DFT results

an extra F atom in amorphous Ti37Al27C36 (in one cell, at the highest saddle of the easiest endless path, with nearby atoms Al 1.73, Ti 2.01, Al 2.54 Å away) was studied in r2SCAN (remark: a learned potential made the glass), where its imaginary vibrational frequency of F in the fixed host (lowest of three modes) equals 141 cm⁻¹, its intermediate of the three vibrational eigenfrequencies of the F atom in a static host equals 348 cm^-1 and its highest of the three local vibrational mode (LVM) frequencies of F in the frozen host equals 540 cm^-1.